First-principles data

DFT (PBEsol) run on D022 Ni3V, uniaxial strain ε = +1.6% along [001] finished: lowest optical phonon frequency at Γ (imaginary shown as negative) = 209.5 cm^-1
HSE06+D3 run on BS (Fmm2, no. 42) finished: lowest optical phonon frequency at Γ (imaginary shown as negative) = 201.2 cm^-1
rev-vdW-DF2 run on Ca2SCl2 (R-3m) finished: lowest optical phonon frequency at Γ (imaginary shown as negative) = 90.33 cm^-1, direction-averaged lattice contribution to the thermal conductivity at 300 K = 5.813 W/(m·K), κph(300 K) perpendicular to the c axis = 8.081 W/(m·K), orientation-averaged phonon thermal conductivity at 300 K for isotopically pure material = 5.926 W/(m·K)
HSE06 hybrid DFT run on Cr3Si-type Mo3Sn, under biaxial strain of -2% in the (001) plane (remark: without LO-TO splitting) finished: ω_max(Γ) = 273 cm^-1